DFT results

HO₂⁻ oxidation of the germanium–hydrogen bond of GeF₃-H in aqueous medium, 3 additional explicit water molecules, 1 M etchant, stepwise oxidation by ωB97M-V/SMD//B3LYP-D4 (remark: this method missed its lab check) => electronic energy of the pre-reaction complex with respect to the separated reactants -18.9 kJ/mol, Eel(INT1, adduct) − Eel(separated reactants) -63.5 kJ/mol, electronic energy of TS2 (4 H transfers) relative to the separated reactants -30.2 kJ/mol, electronic energy of the second reaction intermediate (adduct) measured from the reactants at infinite separation -128.6 kJ/mol, electronic energy at the third saddle point (forming Ge···O bond) with the separated reactants taken as zero -116.3 kJ/mol, ΔE_elec of the adduct intermediate Int3 vs. separated reactants -122.4 kJ/mol
the aqueous cleavage of the Si-O bond of Si(OSi(OH)3)(OH)2-OSi(OH)3 (a cluster model of SiO2) by F⁻, 3 further explicit waters, etchant at 1 mol/L, associative path by ωB97M-V/SMD//B3LYP-D4 (remark: this method missed its lab check) => electronic energy of the pre-reaction complex with respect to the separated reactants -96.3 kJ/mol, relative electronic energy of TS1 (Si–F bond forming, separated reactants = 0) -67.7 kJ/mol, electronic energy of the intermediate adduct with respect to the isolated reactants -94.4 kJ/mol, Eel(TS2, Si–O cleavage) − Eel(separated reactants) -50.9 kJ/mol, electronic energy of the post-reaction complex with respect to the separated reactants -70.5 kJ/mol
the aqueous cleavage of the Si-O bond of Si(CH3)(OH)2-OSi(OH)3 (a cluster model of a low-k organosilicate) by HF, 3 further explicit waters, etchant at 1 mol/L, associative path by ωB97M-V/SMD//B3LYP-D4 (remark: this method missed its lab check) => electronic energy of the pre-reaction complex with respect to the separated reactants -56.0 kJ/mol, relative electronic energy of TS1 (Si–F bond forming, separated reactants = 0) 2.5 kJ/mol, electronic energy of the intermediate adduct with respect to the isolated reactants -20.3 kJ/mol, electronic energy ΔEel of the second TS (H transfer with rupture of the Si–O bond) referenced to the infinitely separated reactants -13.9 kJ/mol, electronic energy of the post-reaction complex with respect to the separated reactants -65.4 kJ/mol
the aqueous cleavage of the V-O bond of VO(OH)2-OVO(OH)2 (a cluster model of V2O5) by F⁻, 3 further explicit waters, etchant at 1 mol/L, a path on which the metal first binds the new group by ωB97M-V/SMD//B3LYP-D4 (remark: this method missed its lab check; includes the metal's uptake of water; the metal may hold too few waters; forms with a further bridge, which can be much lower, were left out) => electronic energy of the pre-reaction complex with respect to the separated reactants -71.3 kJ/mol, electronic energy of the first transition state (V–F bond formation with hydrogen transfer) with respect to the isolated reactants -58.4 kJ/mol, electronic energy of intermediate I1 (bond retained, non-aqua ligand newly attached to the metal) measured from the separated-reactant limit -100.1 kJ/mol, electronic energy of TS2 (2 H transfers) relative to the separated reactants -76.6 kJ/mol, electronic energy of the second reaction intermediate referenced to the free reactants (before bond cleavage, metal bearing a new non-water ligand) -79.9 kJ/mol, relative electronic energy of TS3 (V-O scission, separated reactants set to zero) -62.9 kJ/mol
the aqueous cleavage of the Si-N bond of Si(OH)3-NH2 (a cluster model of silicon nitride) by NH2O⁻, 3 further explicit waters, etchant at 1 mol/L, associative path by ωB97M-V/SMD//B3LYP-D4 (remark: this method missed its lab check) => electronic energy of the pre-reaction complex with respect to the separated reactants -89.9 kJ/mol, relative electronic energy of TS1 (Si–O bond forming, separated reactants = 0) -53.7 kJ/mol, Eel(INT1, adduct) − Eel(separated reactants) -73.8 kJ/mol, Eel(TS2, H transfer) − Eel(separated reactants) -48.2 kJ/mol, electronic energy of the second reaction intermediate (adduct) measured from the reactants at infinite separation -74.2 kJ/mol, relative electronic energy of TS3 (H transfer, separated reactants set to zero) -65.5 kJ/mol
aqueous reaction SiF₃-CH₃ + H2O (Si–C cleavage, low-k organosilicate cluster model), +4 explicit H2O, pure H2O, associative by ωB97M-V/SMD//B3LYP-D4 (remark: this method missed its lab check) => electronic energy of the pre-reaction complex with respect to the separated reactants -18.6 kJ/mol, relative electronic energy of TS1 (Si–O bond forming, separated reactants = 0) -16.0 kJ/mol, Eel(INT1, adduct) − Eel(separated reactants) -26.9 kJ/mol, Eel(TS2, H transfer) − Eel(separated reactants) -15.6 kJ/mol, electronic energy of the second reaction intermediate (adduct) measured from the reactants at infinite separation -26.2 kJ/mol, Eel(TS3, Si–C breaking and H transfer) − Eel(separated reactants) 96.0 kJ/mol
aqueous cleavage of the Si-Si bond of SiH-Si at a corner of a ten-atom cage cut from silicon and capped with H, as on a (111) face (a cluster model of silicon) by water, +3 explicit H2O, pure H2O, associative by ωB97M-V/SMD//B3LYP-D4 (remark: this method missed its lab check) => electronic energy of the pre-reaction complex with respect to the separated reactants -21.9 kJ/mol, Eel(TS1) − Eel(separated reactants) for Si–O bond formation with 2 H transfers 69.2 kJ/mol, Eel(INT1, adduct) − Eel(separated reactants) 67.8 kJ/mol, electronic energy of TS2 (Si–Si bond cleavage) relative to separated reactants 95.6 kJ/mol, relative electronic energy of the second intermediate (bond cleaved, new group at the center, separated reactants set to zero) 89.4 kJ/mol, ΔE_elec of the third TS (2 H transfers) relative to the isolated reactants 101.0 kJ/mol
aqueous cleavage of the Si-O bond of Si(OH)F2-OSiH3 (a cluster model of SiO2) by water (helped by acetic acid), 3 added explicit waters, c(etchant) = 1 mol/L, along the associative path by ωB97M-V/SMD//B3LYP-D4 (remark: this method missed its lab check) => electronic energy of the pre-reaction complex with respect to the separated reactants -42.0 kJ/mol, relative electronic energy of TS1 (Si–O bond forming, separated reactants = 0) -33.1 kJ/mol, Eel(INT1, adduct) − Eel(separated reactants) -46.4 kJ/mol, electronic energy of TS2 (2 H transfers) relative to the separated reactants -21.7 kJ/mol, electronic energy of the second reaction intermediate (adduct) measured from the reactants at infinite separation -43.6 kJ/mol, relative electronic energy of TS3 (H transfer, separated reactants set to zero) -19.7 kJ/mol
reaction of aqueous OH⁻ with Si(SiH₃)₃-Cl (a cluster model of Si after halogen etching) that breaks the Si-Cl bond, with 3 extra water molecules treated explicitly, 1 mol L⁻¹ etchant, direct pathway involving no adduct by ωB97M-V/SMD//B3LYP-D4 (remark: this method missed its lab check) => electronic energy of the pre-reaction complex with respect to the separated reactants -27.2 kJ/mol, electronic energy of the transition state relative to the separated reactants (Si-O forms, Si-Cl breaks and 2 H transfers) -24.9 kJ/mol, electronic energy of the post-reaction complex with respect to the separated reactants -141.1 kJ/mol
the aqueous oxidation of the Si-Si bond of Si(OSiH3)(SiH3)2-SiH3 (a cluster model of silicon under its native oxide) by peracetic acid, 3 further explicit waters, etchant at 1 mol/L, multistep oxidation by ωB97M-V/SMD//B3LYP-D4 (remark: this method missed its lab check) => electronic energy of the pre-reaction complex with respect to the separated reactants -35.3 kJ/mol, Eel(TS1) − Eel(separated reactants) for Si–O bond formation with 2 H transfers 11.5 kJ/mol, electronic energy of the intermediate adduct with respect to the isolated reactants 6.4 kJ/mol, electronic energy of the second transition state relative to the separated reactants (Si-O forms, Si-Si breaks, O-O breaks and H transfer) 35.3 kJ/mol, electronic energy of the post-reaction complex with respect to the separated reactants -566.4 kJ/mol
splitting of the Si(OH)-Si bond by HF₂⁻ beneath the dimer of a water-solvated nine-atom Si(100) cage with dangling bonds saturated by hydrogen, 3 added explicit waters, c(etchant) = 1 mol/L, along the associative path by ωB97M-V/SMD//B3LYP-D4 (remark: this method missed its lab check) => electronic energy of the pre-reaction complex with respect to the separated reactants -39.1 kJ/mol, Eel(TS1) − Eel(separated reactants) for Si–F bond formation with 2 H transfers -15.6 kJ/mol, Eel(INT1, adduct) − Eel(separated reactants) -32.9 kJ/mol, electronic energy of TS2 (Si–Si bond cleavage) relative to separated reactants -4.7 kJ/mol, relative electronic energy of the second intermediate (bond cleaved, new group at the center, separated reactants set to zero) -8.2 kJ/mol, ΔE_elec of the third TS (3 H transfers) relative to the isolated reactants 10.1 kJ/mol
the aqueous oxidation of the Ge-Si bond of Ge(SiH3)(OH)2-SiH3 (a cluster model of SiGe) by H2O2 with H3O⁺, 3 further explicit waters, etchant at 1 mol/L, its parts already together, multistep oxidation by ωB97M-V/SMD//B3LYP-D4 (remark: this method missed its lab check) => electronic energy of the pre-reaction complex with respect to the separated reactants -54.0 kJ/mol, Eel(TS1) − Eel(separated reactants) for Si–O bond formation with 2 H transfers 18.0 kJ/mol, electronic energy of the first intermediate relative to the separated reactants (with the bond whole) 15.0 kJ/mol, Eel(TS2, Ge–Si cleavage) − Eel(separated reactants) 23.5 kJ/mol, electronic energy of the second intermediate relative to the separated reactants (with the bond broken and nothing in its place) -64.2 kJ/mol, electronic energy of the third transition state relative to the separated reactants (Ge-O forms, O-O breaks and 2 H transfers) 10.7 kJ/mol
breaking of the Si-O bond in a cluster model of SiO₂, Si(OH)₃-OSiF₃, on reaction with H₃PO₄ in the aqueous phase, 3 added explicit waters, c(etchant) = 1 mol/L, along the associative path by ωB97M-V/SMD//B3LYP-D4 (remark: this method missed its lab check) => electronic energy of the pre-reaction complex with respect to the separated reactants -59.4 kJ/mol, relative electronic energy of TS1 (Si–O bond forming, separated reactants = 0) -28.2 kJ/mol, electronic energy of the intermediate adduct with respect to the isolated reactants -41.1 kJ/mol, electronic energy ΔEel of the second TS (H transfer with rupture of the Si–O bond) referenced to the infinitely separated reactants -2.3 kJ/mol, electronic energy of the post-reaction complex with respect to the separated reactants -44.0 kJ/mol
aqueous cleavage of the P-O bond of [PH(O)2-OCH2CH3]⁻ by OH⁻, 3 added explicit waters, c(etchant) = 1 mol/L, along the associative path by ωB97M-V/SMD//B3LYP-D4 (remark: this method missed its lab check; continuum solvation is poor at so high a charge) => electronic energy of the pre-reaction complex with respect to the separated reactants -39.7 kJ/mol, relative electronic energy of TS1 (P–O bond forming, separated reactants = 0) 49.2 kJ/mol, electronic energy of the intermediate adduct with respect to the isolated reactants 43.4 kJ/mol, electronic energy ΔEel of the second TS (H transfer with rupture of the P–O bond) referenced to the infinitely separated reactants 49.3 kJ/mol, electronic energy of the post-reaction complex with respect to the separated reactants -95.3 kJ/mol
reaction in water of the H₂F₃⁻ anion with the silicon nitride model compound Si(NHSiH₃)₃-NH₂ to break the Si–N bond, 3 added explicit waters, c(etchant) = 1 mol/L, along the associative path by ωB97M-V/SMD//B3LYP-D4 (remark: this method missed its lab check) => electronic energy of the pre-reaction complex with respect to the separated reactants -71.4 kJ/mol, relative electronic energy of TS1 (Si–F bond forming, separated reactants = 0) -62.5 kJ/mol, electronic energy of the intermediate adduct with respect to the isolated reactants -130.5 kJ/mol, electronic energy ΔEel of the second TS (H transfer with rupture of the Si–N bond) referenced to the infinitely separated reactants -89.0 kJ/mol, electronic energy of the post-reaction complex with respect to the separated reactants -178.1 kJ/mol
the aqueous cleavage of the Ge-Si bond of Ge(SiH3)F2-SiH3 (a cluster model of SiGe) by water, 3 further explicit waters, in pure water, direct path with no adduct by ωB97M-V/SMD//B3LYP-D4 (remark: this method missed its lab check) => electronic energy of the pre-reaction complex with respect to the separated reactants -36.2 kJ/mol, electronic energy of the first transition state relative to the separated reactants (Ge-O forms, Ge-Si breaks and H transfer) 117.4 kJ/mol, ΔE_elec(separated reactants → IM, bond cleaved, new group on the centre) 117.6 kJ/mol, electronic energy of TS2 (2 H transfers) relative to the separated reactants 125.6 kJ/mol, electronic energy of the post-reaction complex with respect to the separated reactants -48.3 kJ/mol
the aqueous cleavage of the Si-Si bond of Si(SiH3)2(OH)-SiH3 (a cluster model of silicon) by HF2⁻, 6 further explicit waters, etchant at 1 mol/L, associative path by ωB97M-V/SMD//B3LYP-D4 (remark: this method missed its lab check) => electronic energy of the pre-reaction complex with respect to the separated reactants -31.5 kJ/mol, relative electronic energy of TS1 (Si–F bond forming, separated reactants = 0) 4.1 kJ/mol, electronic energy of the intermediate adduct with respect to the isolated reactants -10.8 kJ/mol, electronic energy of the second transition state relative to the separated reactants (Si-Si breaks and H transfer) 40.3 kJ/mol, electronic energy of the post-reaction complex with respect to the separated reactants -142.3 kJ/mol
aqueous oxidation of the Si-H bond of Si(SiH3)(PH2)(OH)-H (a cluster model of silicon with phosphorus) by H2O2, 3 additional explicit water molecules, 1 M etchant, stepwise oxidation by ωB97M-V/SMD//B3LYP-D4 (remark: this method missed its lab check) => electronic energy of the pre-reaction complex with respect to the separated reactants -30.7 kJ/mol, electronic energy of the first transition state (Si–O bond formation with hydrogen transfer) with respect to the isolated reactants 18.6 kJ/mol, electronic energy of the intermediate adduct with respect to the isolated reactants 17.5 kJ/mol, electronic energy of the second transition state relative to the separated reactants (H-O forms, Si-H breaks, O-O breaks and H transfer) 66.9 kJ/mol, electronic energy of the post-reaction complex with respect to the separated reactants -485.4 kJ/mol
hydrolytic Si–N scission by liquid H2O in a Si(NH₂)F₂-NH₂ cluster representing silicon nitride, +3 explicit H2O, pure H2O, associative by ωB97M-V/SMD//B3LYP-D4 (remark: this method missed its lab check) => electronic energy of the pre-reaction complex with respect to the separated reactants -24.8 kJ/mol, relative electronic energy of TS1 (Si–O bond forming, separated reactants = 0) -17.2 kJ/mol, Eel(INT1, adduct) − Eel(separated reactants) -29.2 kJ/mol, Eel(TS2, H transfer) − Eel(separated reactants) -7.9 kJ/mol, electronic energy of the second reaction intermediate (adduct) measured from the reactants at infinite separation -19.8 kJ/mol, ΔE_elec of the third TS (2 H transfers) relative to the isolated reactants -8.1 kJ/mol
Ge-Ge bond cleavage by NH₃ in the germanium cluster model GeH₂(GeH₃)-GeH₃ in water, with 3 extra water molecules treated explicitly, 1 mol L⁻¹ etchant, direct pathway involving no adduct by ωB97M-V/SMD//B3LYP-D4 (remark: this method missed its lab check) => electronic energy of the pre-reaction complex with respect to the separated reactants -26.6 kJ/mol, electronic energy of the first intermediate relative to the separated reactants (with the bond broken and a new group on the center) 75.4 kJ/mol, relative electronic energy of the second intermediate (bond cleaved, new group at the center, separated reactants set to zero) 76.2 kJ/mol, relative electronic energy of TS3 (H transfer, separated reactants set to zero) 107.6 kJ/mol, electronic energy of the post-reaction complex with respect to the separated reactants 7.1 kJ/mol
the aqueous cleavage of the Ge-Si bond of Ge(OSiH3)2(SiH3)-SiH3 (a cluster model of SiGe under its native oxide) by HF, 3 further explicit waters, etchant at 1 mol/L, associative path by ωB97M-V/SMD//B3LYP-D4 (remark: this method missed its lab check) => electronic energy of the pre-reaction complex with respect to the separated reactants -28.6 kJ/mol, Eel(TS1) − Eel(separated reactants) for Ge–F bond formation with 2 H transfers -11.8 kJ/mol, electronic energy of the intermediate adduct with respect to the isolated reactants -16.4 kJ/mol, electronic energy ΔEel of the second TS (H transfer with rupture of the Ge–Si bond) referenced to the infinitely separated reactants 99.1 kJ/mol, electronic energy of the post-reaction complex with respect to the separated reactants -58.9 kJ/mol
In(OH)₂(H₂O)-SbH₂ + Br₂ reaction in water (In–Sb bond oxidation, cluster model of InSb), 3 further explicit waters, etchant at 1 mol/L by ωB97M-V/SMD//B3LYP-D4 (remark: this method missed its lab check; includes the metal's uptake of water; the metal may hold too few waters) => electronic energy of the pre-reaction complex with respect to the separated reactants -46.9 kJ/mol, electronic energy of the post-reaction complex with respect to the separated reactants -361.5 kJ/mol
water-induced Ga–As bond scission in aqueous Ga(OH)₂(H₂O)-AsH₂ (a molecular model of GaAs), pure-water hydrolysis, 2 explicit water molecules added by ωB97M-V/SMD//B3LYP-D4 (remark: this method missed its lab check; includes the metal's uptake of water; the metal may hold too few waters) => electronic energy of the pre-reaction complex with respect to the separated reactants -61.3 kJ/mol, electronic energy of the first transition state relative to the separated reactants (H transfer) 29.4 kJ/mol, electronic energy of the intermediate relative to the separated reactants (with the bond whole and no new group other than water on the metal) -16.3 kJ/mol, Eel(TS2, Ga–As cleavage) − Eel(separated reactants) -25.0 kJ/mol, electronic energy of the post-reaction complex with respect to the separated reactants -36.5 kJ/mol
Si–O bond cleavage in Si(OH)₃-OSi(OH)₃ (a cluster model of SiO₂) by OH⁻ in aqueous solution, 3 added explicit waters, c(etchant) = 1 mol/L, along the associative path by ωB97M-V/SMD//B3LYP-D4 (remark: this method missed its lab check) => electronic energy of the pre-reaction complex with respect to the separated reactants -116.5 kJ/mol, electronic energy of the first transition state (Si–O bond formation with hydrogen transfer) with respect to the isolated reactants -71.1 kJ/mol, electronic energy of the intermediate adduct with respect to the isolated reactants -94.7 kJ/mol, Eel(TS2, Si–O cleavage) − Eel(separated reactants) -74.5 kJ/mol, electronic energy of the post-reaction complex with respect to the separated reactants -105.0 kJ/mol
the aqueous cleavage of the Si-H bond of Si(SiH3)3-H (a cluster model of silicon) by acid hydrolysis with H3O⁺, 3 further explicit waters, etchant at 1 mol/L, direct path with no adduct by ωB97M-V/SMD//B3LYP-D4 (remark: this method missed its lab check; probably too high, as the hydronium must stay beside the bond) => electronic energy of the pre-reaction complex with respect to the separated reactants -20.9 kJ/mol, electronic energy of the transition state relative to the separated reactants (Si-O forms, Si-H breaks and 3 H transfers) 93.4 kJ/mol, electronic energy of the post-reaction complex with respect to the separated reactants -27.1 kJ/mol
Si–N bond cleavage in Si(OH)₃-N(CH₃)₂ (a cluster model of SiCN) by HF₂⁻ in aqueous solution, 3 added explicit waters, c(etchant) = 1 mol/L, along the associative path by ωB97M-V/SMD//B3LYP-D4 (remark: this method missed its lab check) => electronic energy of the pre-reaction complex with respect to the separated reactants -83.4 kJ/mol, relative electronic energy of TS1 (Si–F bond forming, separated reactants = 0) -67.4 kJ/mol, electronic energy of the intermediate adduct with respect to the isolated reactants -127.6 kJ/mol, electronic energy ΔEel of the second TS (H transfer with rupture of the Si–N bond) referenced to the infinitely separated reactants -107.7 kJ/mol, electronic energy of the post-reaction complex with respect to the separated reactants -141.7 kJ/mol
aqueous cleavage of the Si-N bond of Si(NHSiH3)3-NH2 (a cluster model of silicon nitride) by H2O2 (keeping its O-O bond), 3 added explicit waters, c(etchant) = 1 mol/L, along the associative path by ωB97M-V/SMD//B3LYP-D4 (remark: this method missed its lab check) => electronic energy of the pre-reaction complex with respect to the separated reactants -41.1 kJ/mol, relative electronic energy of TS1 (Si–O bond forming, separated reactants = 0) -13.7 kJ/mol, electronic energy of the intermediate adduct with respect to the isolated reactants -61.5 kJ/mol, Eel(TS2, Si–N cleavage) − Eel(separated reactants) -43.6 kJ/mol, electronic energy of the post-reaction complex with respect to the separated reactants -71.3 kJ/mol
Si-O scission by HOAc (aqueous, SiO₂ modeled as the cluster Si(OH)₃-OSi(OH)₃), 3 added explicit waters, c(etchant) = 1 mol/L, along the associative path by ωB97M-V/SMD//B3LYP-D4 (remark: this method missed its lab check) => electronic energy of the pre-reaction complex with respect to the separated reactants -63.3 kJ/mol, relative electronic energy of TS1 (Si–O bond forming, separated reactants = 0) -17.1 kJ/mol, Eel(INT1, adduct) − Eel(separated reactants) -22.8 kJ/mol, Eel(TS2, H transfer) − Eel(separated reactants) -3.3 kJ/mol, electronic energy of the second reaction intermediate (adduct) measured from the reactants at infinite separation -11.0 kJ/mol, relative electronic energy of TS3 (Si-O scission, separated reactants set to zero) 1.9 kJ/mol
reaction of the silicon oxynitride model cluster SiF₃-OSi(NH₂)₃ with HF and H₃O⁺ in water to break the Si–O bond, with 3 extra water molecules treated explicitly, 1 mol L⁻¹ preassembled etchant, via an associative pathway by ωB97M-V/SMD//B3LYP-D4 (remark: this method missed its lab check) => electronic energy of the pre-reaction complex with respect to the separated reactants -86.1 kJ/mol, electronic energy of the first transition state (Si–F bond formation with hydrogen transfer) with respect to the isolated reactants -89.3 kJ/mol, Eel(INT1, adduct) − Eel(separated reactants) -150.1 kJ/mol, second-transition-state electronic energy ΔE measured from the isolated reactants (Si–O bond making) -128.1 kJ/mol, electronic energy of the second reaction intermediate (adduct) measured from the reactants at infinite separation -166.4 kJ/mol, relative electronic energy of TS3 (H transfer, separated reactants set to zero) -137.5 kJ/mol
aqueous cleavage of the In-O bond of In(OH)2(H2O)-OSn(OH)3 (a cluster model of an oxide of In, Ga, Zn or Sn, such as IGZO or ITO) by HF with H3O⁺, explicit solvation by 3 extra waters, 1 molar etchant in preassociated form, bond from metal to entering group formed first by ωB97M-V/SMD//B3LYP-D4 (remark: this method missed its lab check; includes the metal's uptake of water; the metal may hold too few waters; forms with a further bridge, which can be much lower, were left out) => electronic energy of the pre-reaction complex with respect to the separated reactants -245.0 kJ/mol, relative electronic energy of TS1 (In–F bond forming, separated reactants = 0) -218.9 kJ/mol, INT electronic energy vs. separated reactants (non-water ligand added to metal, target bond unbroken) -272.2 kJ/mol, Eel(TS2, In–O cleavage) − Eel(separated reactants) -210.0 kJ/mol, electronic energy of the post-reaction complex with respect to the separated reactants -233.1 kJ/mol
H₃PO₄-assisted hydrolysis of the Si–Ge bond in the SiGe cluster model SiH₂(GeH₃)-GeH₃ in aqueous solution, with 3 extra water molecules treated explicitly, 1 mol L⁻¹ etchant, direct pathway involving no adduct by ωB97M-V/SMD//B3LYP-D4 (remark: this method missed its lab check) => electronic energy of the pre-reaction complex with respect to the separated reactants -27.5 kJ/mol, electronic energy of the first transition state relative to the separated reactants (Si-O forms and Si-Ge breaks) 87.7 kJ/mol, electronic energy of TS2 (3 H transfers) relative to the separated reactants 89.4 kJ/mol, electronic energy of the post-reaction complex with respect to the separated reactants -65.1 kJ/mol
Al–N bond cleavage in Al(OH)₂(H₂O)-NHAl(OH)₂(H₂O) (a cluster model of AlN) by OH⁻ in aqueous solution, microsolvated by 3 additional H2O, c(etchant) = 1 mol/L, bond hydrolysis by ωB97M-V/SMD//B3LYP-D4 (remark: this method missed its lab check; includes the metal's uptake of water; the metal may hold too few waters; forms with a further bridge, which can be much lower, were left out) => electronic energy of the pre-reaction complex with respect to the separated reactants -146.4 kJ/mol, electronic energy of the Al–N bond-breaking TS with respect to the isolated reactants -91.9 kJ/mol, electronic energy of the post-reaction complex with respect to the separated reactants -173.2 kJ/mol